Calculated properties

Within DFT-r2SCAN, a neutral V_{Zr} center in Sc2ZrS3 (space group P63/mmc) (simulation box of 36 atoms) is found to have a mean radial displacement of the defect's first coordination shell (positive outward) of 0.013 Å and a maximum host-atom displacement of 0.151 Å.
The (001) surface plane of iron diantimonide (space group Pnnm) (6.2 Å thick film) was studied in DFT (LDA) (remark: doubtful), where its work function equals 4.47 eV.
LaFe2AlO6 (space group Imm2) was studied in HSE03, where its theoretical E_g equals 2.07 eV.
Within DFT-r2SCAN, Sr6Al3GaAs8 (space group P1) is found to have an electron effective mass m* of 0.45 m_0.
Within DFT-r2SCAN, Al5B2N7 (space group R3m) is found to have a theoretical largest energy gap near the Fermi level of 3.253 eV and a theoretical occupied-unoccupied gap of 3.253 eV.
The (100) surface plane of ordered CdS0.4Te0.6 (space group Imm2) (4.4 Å thick film) was studied in DFT-r2SCAN, where its conduction band minimum below the vacuum level equals 3.42 eV.
A 2D slab of DySI (space group Pmmn) (1L nanosheet) was studied in rVV10 (remark: not the ground state), where its magnetic moment per atom equals 1.67 Bohr magnetons per atom.
The (110) surface of TaFeRhZn (space group F-43m) (4.2 Å film) was studied in DFT-r2SCAN, where its average nearest-neighbor distance ⟨d_NN⟩ equals 2.494 Å, its geometric slab thickness excluding atomic radii equals 2.479 Å and its minimum atomic pair distance r_min equals 2.460 Å.
A (110) surface slab of MgYAuCu (roughly 7 angstroms thick) was studied in optB88-vdW (remark: doubtful), where its near-Fermi-level density of states (DOS, window half-width ≈ 0.2 eV) equals 0.539 states/eV per atom.
Within DFT-r2SCAN, NbTa8 (space group I4/mmm) is found to have a ρ of 15.76 g/cc, an average nearest-neighbor distance ⟨d_NN⟩ of 2.856 Å, a unit cell dimension a of 9.917 Å, a lattice constant c of 3.302 Å and a mean nearest-neighbour (NN) distance of tantalum for a coordination number of 8 of 2.862 Å.
Within DFT-PBEsol, the (010) surface of GaAl2N3 (space group Cc) (9.4 Å film) is found to have a γ_surf of 2.19 J m⁻².
LiNbO3-type MgTiO3 (space group R3c) was studied in TPSS, where its strong-absorption onset (α = 10 μm⁻¹) equals 3.699 eV, its reflectivity at 589 nm equals 17.57 %, its real part of the complex refractive index at 589 nm equals 2.443, its k (589 nm) equals 0.000, its real part of the complex refractive index at 193 nm equals 2.266 and its k (193 nm) equals 1.005. In experiments on MgTiO3 (geikielite (hexagonal), R-3), the refractive index is 2.19 (mean index).
Within DFT-PBEsol, AgAlSTe (space group Cc) is found to have a Θ_D (elastic) of 226.8 K.
Within DFT-PBEsol, Ag7Cu2 (space group P-1) is found to have a unit cell dimension a of 4.846 Å, a b-axis lattice constant of 4.881 Å, a lattice constant c of 6.214 Å, a ρ of 10.47 g/cc, an average nearest-neighbor distance ⟨d_NN⟩ of 2.707 Å and a minimum atomic pair distance r_min of 2.668 Å.
Pt2AuZn6 (space group C2/m) was studied in r2SCAN+SOC, where its near-Fermi-level density of states (DOS, window half-width ≈ 0.2 eV) equals 0.248 states/eV per atom.
Within r2SCAN+D3(BJ), a Sb_{P} center (site 2 of 3) in SrP2 (space group P21/c) (on 1 of 24 sublattice sites) is found to have a substitution energy of 0.69 eV.
Within DFT-HSE06, Sr8MgIn2 (space group Immm) is found to have a near-Fermi-level density of states (DOS, window half-width ≈ 0.4 eV) of 0.664 states/eV per atom.
SrPdAgSi2 (space group I-4m2) was studied in PET-OMat-S (machine-learned potential), where its compression modulus equals 83 GPa.
A B_{C} center (site 1 of 3) in GeSi12C3 (space group Cm) (on 1 of 6 sublattice sites) was studied in DFT-PBEsol, where its unit cell dimension a equals 24.27 Å, its b-axis lattice constant equals 3.469 Å, its lattice constant c equals 6.281 Å, its average nearest-neighbor distance at the 4-coordinate dopant site equals 2.029 Å and its volume change per atom equals 0.773 %.
CaPtAl (space group Pnma) was studied in DFT-r2SCAN, where its near-Fermi-level density of states (DOS, window half-width ≈ 0.4 eV) equals 0.481 states/eV per atom.
A neutral Ga vacancy in V6IrGa (space group Pm-3) (32-atom cell, from the pure elements) was studied in DFT-r2SCAN, where its defect formation energy equals 4.15 eV.
The (10-10) surface plane of Y3RhIn2Al3 (space group P-62m) (18.5 Å thick film) was studied in DFT-HSE06, where its work function equals 3.54 eV.
Within DFT-PBEsol, a Te_{Cr} center in hexagonal chromium disilicide (16.7% Te substitution) is found to have a theoretical occupied-unoccupied gap of 0.000 eV.
Within DFT-r2SCAN, a neutral Ir_{Pt} center (next to 2 Ir and 10 Pt) in IrPt7 (space group Fm-3m) (simulation box of 32 atoms) is found to have a mean radial displacement of the defect's first coordination shell (positive outward) of -0.023 Å and a maximum host-atom displacement of 0.043 Å.
A Pd_{Ge} center in L12 Fe3Ge (on 1 of 8 sublattice sites) was studied in DFT-r2SCAN (remark: doubtful: the k-mesh, or the interpolation on it, may be too coarse), where its unit cell dimension a equals 3.658 Å, its average nearest-neighbor distance at the 12-coordinate dopant site equals 2.616 Å and its volume change per atom equals -0.742 %.
A neutral O_{i} center in CdZn3S3Se (space group P3m1) (32-atom simulation cell, with respect to the elemental phases) was studied in DFT-r2SCAN, where its defect formation energy equals -0.09 eV.
CaPd12 (space group P6/mmm) was studied in GFN1-xTB (tight binding), where its elastic constant C44 equals 16.85 GPa and its ν (Hill average) equals 0.420.
LiTl2TiCl6 (space group R-3) was studied in vdW-DF2, where its near-Fermi-level density of states (DOS, window half-width ≈ 0.4 eV) equals 0.403 states/eV per atom, its spin polarization P close to the Fermi level equals 99.40 % and its max. atomic spin moment m_s equals 0.954 Bohr magnetons.
The (100) surface of Cs2UO4 (space group I4/mmm) (8.7 Å film) was studied in HSEsol, where its theoretical minimum direct band gap equals 3.495 eV.
The (001) surface plane of ScAlGe (space group I4/mmm) (13.7 Å thick film) was studied in DFT-r2SCAN, where its theoretical E_g equals 0.00 eV.
Within DFT (LDA), Mg11ScB4N12 (space group Cm) (dopants on nearby sites) (remark: doubtful: it includes the strain energy of another functional's geometry) is found to have a pair interaction energy E_int (negative values indicate attraction) of -0.052 eV.
Within MS-B86bl, a neutral O_{i} center in Hf3Ta2NbC6 (space group P-1) (simulation box of 24 atoms) is found to have a near-Fermi-level density of states (DOS, window half-width ≈ 0.4 eV) of 0.254 states/eV per atom.